Calculated properties

## cubic HfMo₂ (Fd3̄m)
r²SCAN results
remark: not checked against measurements
SF, summed over both spins: 25.3 Å⁻²
⟨vF⟩: 6.55 ×10⁵ m/s
g(EF), electronic density of states per atom at the Fermi level: 0.473 states/(eV atom)

## C40 niobium disilicide
LAK results
remark: not checked against measurements
SF, summed over both spins: 15.1 Å⁻²
⟨vF⟩: 5.07 ×10⁵ m/s
g(EF), electronic density of states per atom at the Fermi level: 0.321 states/(eV atom)

## hexagonal Ti₃SiC₂ (titanium silicocarbide) (P6₃/mmc)
LAK results
remark: not checked against measurements
SF, summed over both spins: 20.6 Å⁻²
⟨vF⟩: 5.80 ×10⁵ m/s
g(EF), electronic density of states per atom at the Fermi level: 0.356 states/(eV atom)

## D022 VNi₃
PBEsol results
remark: not checked against measurements
SF, summed over both spins: 26.2 Å⁻²
⟨vF⟩: 3.56 ×10⁵ m/s
g(EF), electronic density of states per atom at the Fermi level: 0.580 states/(eV atom)

## tetragonal MgIn (P4/mmm)
PBEsol results
remark: not checked against measurements
SF, summed over both spins: 39.6 Å⁻²
⟨vF⟩: 14.7 ×10⁵ m/s
g(EF), electronic density of states per atom at the Fermi level: 0.389 states/(eV atom)

## tetragonal Sc₃MgRu₂ (P4/mmm)
RPBE results
remark: not checked against measurements
SF, summed over both spins: 24.7 Å⁻²
⟨vF⟩: 5.15 ×10⁵ m/s
g(EF), electronic density of states per atom at the Fermi level: 0.645 states/(eV atom)

## trigonal Pt₂Al₃ (P3̄m1)
r2SCAN + SOC results
remark: not checked against measurements
SF, summed over both spins: 17.2 Å⁻²
⟨vF⟩: 10.2 ×10⁵ m/s
g(EF), electronic density of states per atom at the Fermi level: 0.169 states/(eV atom)

## orthorhombic MgNiGe (Pnma)
HSE06 results
remark: not checked against measurements
SF, summed over both spins: 21.5 Å⁻²
⟨vF⟩: 7.76 ×10⁵ m/s
g(EF), electronic density of states per atom at the Fermi level: 0.297 states/(eV atom)

## TiPt8 (I4/mmm)
HSE06 results
remark: not checked against measurements; this method has a lower state, which isn't used
SF, summed over both spins: 39.2 Å⁻²
⟨vF⟩: 6.65 ×10⁵ m/s
g(EF), electronic density of states per atom at the Fermi level: 0.776 states/(eV atom)

## tetragonal YCo₂B₂ (I4/mmm)
PBEsol results
remark: not checked against measurements
SF, summed over both spins: 22.4 Å⁻²
⟨vF⟩: 5.49 ×10⁵ m/s
g(EF), electronic density of states per atom at the Fermi level: 0.304 states/(eV atom)

## tetragonal LuNi₂Si₂ (I4/mmm)
LAK results
remark: not checked against measurements
SF, summed over both spins: 31.2 Å⁻²
⟨vF⟩: 5.23 ×10⁵ m/s
g(EF), electronic density of states per atom at the Fermi level: 0.648 states/(eV atom)

## hexagonal LuPdAl (P6̄2m)
PBEsol results
remark: not checked against measurements; the lattice has imaginary phonons at 295 K in one or more functionals
SF, summed over both spins: 24.0 Å⁻²
⟨vF⟩: 5.20 ×10⁵ m/s
g(EF), electronic density of states per atom at the Fermi level: 0.594 states/(eV atom)